Calculated properties

[LAK on r2SCAN geometries] ZnO (P63mc) with Ta on 1.39% of the Zn sites (5.9×10²⁰ cm⁻³), periodic array of neutral dopants, at the undoped r2SCAN lattice, site symmetry 3m, no spin-orbit coupling (remark: not checked against measurements; another form is close in energy, and other methods may prefer it): shift on doping of the lowest level into which the valence band edge splits = -0.301 eV, spectral weight of the lowest level into which the valence band edge splits = 16 %, shift on doping of the second-lowest level into which the valence band edge splits = 0.038 eV, spectral weight of the second-lowest level into which the valence band edge splits = 73 %
[LAK on r2SCAN+rVV10 geometries] 2H-MoTe2 (P63/mmc) with Sb on 2.08% of the Te sites (5.4×10²⁰ cm⁻³), bulk layered crystal, periodic array of neutral dopants, at the undoped r2SCAN+rVV10 lattice, no spin-orbit coupling (remark: not checked against measurements): shift on doping of the lowest level into which the valence band edge splits = -0.312 eV, spectral weight of the lowest level into which the valence band edge splits = 11 %, shift on doping of the second-lowest level into which the valence band edge splits = 0.092 eV, spectral weight of the second-lowest level into which the valence band edge splits = 88 %
[TASK on r2SCAN geometries] heavily phosphorus-doped GaN (P63mc, 2.78% of the nitrogen replaced, 1.2×10²¹ dopant atoms/cm³), periodic dopants in charge state q = 0, undoped lattice parameters from r2SCAN, w/o SOC (remark: not checked against measurements): shift on doping of the lowest level into which the valence band edge splits = -0.243 eV, spectral weight of the lowest level into which the valence band edge splits = 43 %, shift on doping of the second-lowest level into which the valence band edge splits = 0.332 eV, spectral weight of the second-lowest level into which the valence band edge splits = 53 %
[LAK on r2SCAN geometries] Zn-site-doped ZnSe (F-43m) with 3.4×10²⁰ Na atoms per cm³ (1.56% of that sublattice), periodic dopants in charge state q = 0, undoped lattice parameters from r2SCAN, w/o SOC (remark: not checked against measurements): shift on doping of the lowest level into which the valence band edge splits = -0.265 eV, spectral weight of the lowest level into which the valence band edge splits = 8 %, shift on doping of the second-lowest level into which the valence band edge splits = 0.054 eV, spectral weight of the second-lowest level into which the valence band edge splits = 90 %
[r2SCAN] MgZnO2 in space group Pmc2₁ doped to 2.6×10²¹ cm⁻³ with Ce on the Zn sublattice (12.5% of sites), neutral dopants arranged periodically in an ordered alloy, fixed undoped r2SCAN cell, without spin-orbit interaction (remark: not checked against measurements; dopant states pin the Fermi level, so the carrier count is an estimate): shift on doping of the lowest level into which the valence band edge splits (majority spin) = -0.478 eV, spectral weight of the lowest level into which the valence band edge splits (majority spin) = 8 %, shift on doping of the second-lowest level into which the valence band edge splits (majority spin) = -0.097 eV, spectral weight of the second-lowest level into which the valence band edge splits (majority spin) = 77 %
[r2SCAN] cubic BN (F-43m) with Mg on 3.12% of the B sites (2.7×10²¹ cm⁻³), periodic array of neutral dopants, at the undoped r2SCAN lattice, no spin-orbit coupling (remark: not checked against measurements; its carriers are neither clearly free nor bound; the valence band edge is ill-defined): shift on doping of the lowest level into which the valence band edge splits (minority spin) = -0.642 eV, spectral weight of the lowest level into which the valence band edge splits (minority spin) = 28 %, shift on doping of the second-lowest level into which the valence band edge splits (minority spin) = 0.344 eV, spectral weight of the second-lowest level into which the valence band edge splits (minority spin) = 69 %